DFT results

We ran B3LYP-D4/C-PCM with no outer waters on Zn(C₂H₃N₄)(H₂O)₅⁺ (aq) (octahedral, singlet, ligand bound by 1 ring N; ligand, in any protonation state: 3-amino-1,2,4-triazole) and found that its bond length r(O-H) at the H bearing the most positive charge is 0.972 Å, its ZPVE is 495.4 kJ/mol and its coordination number of zinc is 6.

When yttrium-doped tetragonal ZrO₂ (space group P42/nmc) with Y on 12.5% of its cation sites and compensating vacancies on 3.12% of its O sites (zero pressure, one Zr₂₈Y₄O₆₂ SQS) is calculated with HSE06 on r2SCAN+rVV10 geometries (remark: not checked against measurements; a more distorted form of the stress-free polar phase is lower), the highest occupied level relative to that of the polar Pca2_1 phase, aligned at the anions is -0.06 eV and the conduction band minimum relative to that of the polar Pca21 phase (aligned at the anions) is 0.56 eV.

We ran B3LYP-D4/C-PCM with 12 explicit outer waters on the dication [Mn(HO₂)(H₂O)₅]²⁺ in water (octahedral, quintet, ligand bound by 1 O, protonated at O; ligand, in any protonation state: peroxide) (remark: spin-contaminated) and found that its average distance from manganese to the oxygen donor atoms of the ligand is 1.850 Å, its average Mn–O_w bond distance is 2.116 Å, its number of solute–outer water hydrogen bonds with the solute as donor is 11 and its number of hydrogen bonds donated to the solute by outer-shell water molecules is 2.

When a free-standing (01-11) film of 6 cation layers cut from hexagonal (P-3m1) La2O3 (indexed on a 3.9 × 3.9 × 6.1 Å cell, 2×1 cell, with 1 × (O replaced by 2 F) on each face per 55 Å² cell) is calculated with r2SCAN+rVV10 (remark: not checked against measurements; the k-mesh can miss a band edge), the electron affinity measured from the bulk E_C to the mean of the two surface vacuum levels is 1.69 eV.

When CHNH₂(ads) → NH₂(ads) + CH(ads) on mixed-terminated (Al/Sc) Al₃Sc(111) is calculated with rev-vdW-DF2 (remark: not checked against measurements), the energy of reaction with all species adsorbed separately is -0.40 eV.

We ran transition-state theory on ωB97M-V//r2SCAN+rVV10 on the reaction O-H* + SiH3(NiPr2) → O-SiH3* + HNiPr2 (first ligand exchange) on OH-terminated α-Al₂O₃(0001) with a bridging-OH coverage of 15.3 per nm² (periodic surface cell, 1.37 nm²) (remark: r2SCAN+rVV10 missed its lab check on barriers) and found that its log10 of the rate constant in s⁻¹ from the adsorbed state at 100 °C is -2.3, its log10 of the rate constant in s⁻¹ from the adsorbed state at 200 °C is 0.7, its log10 of the rate constant in s⁻¹ from the adsorbed state at 300 °C is 2.7 and its log10 of the rate constant in s⁻¹ from the adsorbed state at 400 °C is 4.0.

We ran rev-vdW-DF2//r2SCAN+rVV10 on the reaction C4H12NOSi* + H2 → C4H13NOSi + H* at a full inhibitor layer of bis(dimethylamino)dimethylsilane (bound by SiMe2(NMe2)2 + H* → SiC4H12N* + C2H7N; 2.3 per nm²) on hydroxylated monoclinic ZrO2(-111), with 4.5 bridging OH per nm² (1.33 nm² cell) (remark: r2SCAN+rVV10 missed its lab check on layers' densities and losses; other bonds change too) and found that its reaction energy including product desorption, relative to the separated reactants is 2.57 eV and its energy required to desorb the gaseous product is 1.11 eV.

When an isolated 3.03 nm thick (111) slab of IrAl in Pm3̄m (35 atomic layers, Al-terminated on both sides, T = 300 K, transport along [101̄], projected onto atomic spheres) is calculated with DFT-r2SCAN, the relative contribution of atomic layer 13 from the top (aluminum) to the ballistic conductance is 0.1 %, the relative contribution of atomic layer 14 from the top (iridium) to the ballistic conductance is 4.4 %, the relative contribution of atomic layer 15 from the top (aluminum) to the ballistic conductance is 0.2 %, the relative contribution of atomic layer 16 from the top (iridium) to the ballistic conductance is 4.9 %, the relative contribution of atomic layer 17 from the top (aluminum) to the ballistic conductance is 0.2 % and the relative contribution of atomic layer 18 from the top (iridium) to the ballistic conductance is 5.1 %.

We ran PBEsol on r2SCAN geometries on Al-for-Ti substitution in amorphous TiN (avg. over sites) (remark: not checked against measurements; a learned potential made the glass; some hops don't start from their lowest state; sites were chosen for an easy hop of the host's atom) and found that its ΔE‡ for the hop into a neighboring Ti vacancy is 0.61 eV.

When a Hf atom (in C9H24HfN3; bonded to 3 N, and to N of the surface) of the adsorbed product of the step Hf(NEtMe)4 → Hf(NEtMe)3* + NEtMe* on clean (100) surface of TiN (coverage = 0.86/nm2) is calculated with r2SCAN+rVV10 (remark: the product may have lower forms), the min. Hf-N bond distance is 2.04 Å, the max. Hf-N bond distance is 2.10 Å, the d(Hf–N_surf) is 2.07 Å and the height h above the top non-H atom of the adsorbate-free slab is 2.2 Å.

When the migration of a substitutional Pt impurity atom into a neighboring V_Ag in Ag in Fm3̄m (2.9 Å hop along (0, 0.5, 0.5) in fractional coordinates) is calculated with RPBE + a wind-force scattering model (remark: the same calculation in r2SCAN missed its lab check), the electron-wind parameter K = ρZ_wind for I ∥ jump vector, counted negative when the wind drives the atom along the electron flow is -241 μΩ cm.

We ran r2SCAN on r2SCAN+rVV10 geometries on Al on the Hf sublattice at the 180° domain boundary on (010) in polar orthorhombic HfO₂ (Pca2_1, No. 29) (with the tetragonal pattern reversed and the polar layers in register, which is locally Pbca, at +1% biaxial strain across the polar axis, charge -1, defect at (0, 0, 0) of the non-polar parent's cell, one defect per 53 Å² of wall, wall moving with oxygen crossing the cation plane) (remark: not checked against measurements) and found that its domain-wall motion barrier without the defect, for the same wall area is 0.898 eV.

When the reaction RuCpEt(CO)2 → C9H9O2Ru* + H* (by C-H scission; RuCpEt(CO)2 = dicarbonyl(cyclopentadienyl)(ethyl)ruthenium) on bare Cu(111) slab (simulation cell cross-section 0.88 nm²) is calculated with r2SCAN+rVV10, the d_TS(C–H) of the bond cleaved in the reaction is 1.60 Å and the lower limit of the transition-state imaginary frequency is 994 cm-1.

We ran PBE0-D3(BJ)//ωB97X-D3(BJ) on the gas-phase dissociative electron attachment e⁻ + Hf(CH2tBu)Cl3 → HfCl3⁻ + CH2tBu (remark: not checked against measurements) and found that its thermochemical onset at 0 K is 2.00 eV.

When a palladium dopant on an indium site in bixbyite In₂O₃ (In site with S₆ symmetry, charge state +1, free-carrier scattering neglected) is calculated with r2SCAN + T-matrix and Boltzmann transport (remark: this method missed its lab check on dopants that give free carriers; the defect's scattering is probably a little low), the κ_lat(300 K) at a defect concentration of 1×10¹⁷ cm⁻³ is 13.4 W/(m K), the k_L (300 K, defect conc. 1e18 cm⁻³) is 13.4 W/(m K), the lattice thermal conductivity κ_l (300 K, 1e19 defects/cm³) is 13.4 W/(m K), the κ_ph (T = 300 K, N_def = 1 × 10²⁰ cm⁻³) is 12.8 W/(m K) and the lattice thermal conductivity at room temperature for a defect concentration of 1 × 10²¹ cm⁻³ is 9.76 W/(m K).

When one Ar atom in OSG (SiCOH) with two methyl groups per three Si atoms (modeled as Si₂₇C₁₈O₄₅H₅₄) (at the minimum-energy site of one simulation cell, centre 2.71 Å from the closest atom of the guest-free glass, closest contact Ar···H = 2.83 Å) is calculated with r2SCAN on r2SCAN+rVV10 geometries (remark: not checked against measurements; the glass is a bond-switching model), the energy of solution from the gas phase (negative if energetically favourable) is 0.01 eV.

When the reaction Hacac* → acac* + H* on Si-terminated IrSi(011) (axes b < a < c) (Hacac: acetylacetone (enol), acac: acetylacetonate) is calculated with harmonic transition-state theory on rev-vdW-DF2 (remark: this method missed its lab check on barriers), the log10 of the rate constant of the forward reaction in s⁻¹ at 200 °C is 11.3, the log10 of the rate constant of the forward reaction in s⁻¹ at 300 °C is 11.6, the log10 of the rate constant of the forward reaction in s⁻¹ at 400 °C is 11.8, the log10 of the site-normalized backward rate constant in s⁻¹ at unit coverages, 300 °C is 7.4 and the reactive sticking coefficient at 300 °C (log10) is 0.0.

When gaseous Rh(MeCp) is calculated with ωB97M-V//ωB97X-D3(BJ), the 2S + 1 of the lowest-energy spin state is 3.

When an O vacancy in amorphous In-Ga oxide (In:Ga = 1:2) (Fermi level at the conduction band minimum, against ½O2) is calculated with HSE06 (relaxed in HSE06) (remark: a learned potential made the glass; not checked against measurements; some of its traps are shallow in r2SCAN, and may ionise in a larger cell), the site-to-site variation (standard deviation) of ΔH_f for the defect with charge 0 is 0.40 eV.

We ran RPBE//r2SCAN+rVV10 on the reaction Br(g) → Br(surface) on clean Al(110) surface after uptake of 17.8 Br atoms/nm² (0.90 nm^2 surface supercell) (remark: r2SCAN+rVV10 missed its lab check; a rebuilt layer, which a real surface needn't reach) and found that its average reaction energy from zero to this coverage is -2.33 eV.

When the fluorine-fluorine pair (Fᵢ–F_O) in m-HfO₂ (charge -1, spin 1/2, on the O site with 3 Hf at a mean 2.08 Å, about C1 symmetry, nucleus: Hf with 7 O at 2.04 to 2.21 Å, 4.06 Å from the atom with the most spin) is calculated with r2SCAN on HSE06 geometries, the ∫(ρ↑ − ρ↓) dV over the atom's Voronoi cell is 0.021 electrons.

When an O atom (neighbours Ga at 1.85 Å (which has 5 O), Ga at 1.88 Å (4 O), Ga at 1.90 Å (4 O); 2.42 Å from the defect) at an O vacancy holding one H (charge -1; as H on metal; the missing O was bonded to 4 Ga; nearest metals Ga at 1.9 Å, Ga at 2.1 Å, Ga at 2.2 Å, Ga at 2.3 Å and Ga at 3.2 Å) in am-Ga₂O₃ is calculated with DFT-r2SCAN (remark: not checked against measurements; a learned potential made the glass; metals trap two of the electrons, and in HSE06 such forms are almost never as stable as charge +1; without the cell's charged background, about 0.2 eV higher per unit of positive charge; with the core hole its sign may differ), the O 1s binding energy shift in the initial-state approximation, relative to the O mean in the pristine film is 0.47 eV and the O 1s BE shift (initial state only, same atom, defective minus pristine) is 0.67 eV.

When a Zn atom (bonded to 4 O at 1.93 to 2.09 Å; 2.1 Å from the defect's centre; 6.8 Å into the amorphous InGaZnO4 from the interface) at an O vacancy (charge +2; 6.4 Å into the amorphous InGaZnO4 from the interface) in a stack of amorphous Al₂O₃ film on amorphous InGaZnO₄ is calculated with PBEsol ΔSCF on HSE06 geometries (remark: atoms' shifts narrowly missed their lab check; one small model of the interface; includes a wider rearrangement of the stack; atoms move off their sites; the defect has rebonded away from its first site), the Zn 2p CLS vs. mean BE inside defect-free a-InGaZnO₄ is 0.37 eV, the initial-state part of ΔE_B(Zn 2p) w.r.t. the mean E_B of interior sites in amorphous InGaZnO₄ with the defect absent is 0.41 eV and the ΔBE(Zn 2p), final-state component, w.r.t. avg. BE inside defect-free a-InGaZnO₄ is -0.04 eV.

When MoCl5 adsorbed on a full inhibitor layer of HCOOH (bound by HCOOH → CHO2* + ½ H2; 7.4 per nm²) on bare W(110) (1.48 nm² cell, gas at 10 Pa) is calculated with transition-state theory on r2SCAN+rVV10 (remark: not checked against measurements; with estimated vibrations), the log10 of the equilibrium fractional coverage by the intact molecule at 400 °C, ignoring reactions is -0.2.